DFT results

Within r2SCAN, C1 Ge8 Si1 (Imm2) is found to have a cell volume per atom of 20 Å³ per atom. Within HISS+SOC, ordered CaCdSi₀.₂₅Ge₀.₇₅ (I4mm) is found to have a cell volume per atom of 24 Å³ per atom.